Simulation summary

- tetragonal SrHfO3 [I4/mcm]: WC theoretical band gap 4.1 eV; vs measured: SrHfO3 (cubic perovskite, Pm-3m): band gap 6.1 eV
- Al₄In₃As₇ [R3m]: PET-OMat-S (machine-learned potential) energy of formation -0.3 eV/atom
- GaAgBaGe₂ [I-4m2]: DFT-PBEsol energy of formation -0.4 eV/atom
- SnMn₃ [Pm-3m]: MS-PBEl (remark: not the ground state) density of states within about 0.2 eV of the Fermi level 0.781 states/eV per atom, mean Fermi velocity 2.463 10⁵ m/s, spin polarisation near the Fermi level -38.45 %, largest spin moment on one atom 3.164 μB; vs measured: SnMn3 (phase not stated): ordered moment 3 μB (for Mn, approximate, non-collinear 120 degree order)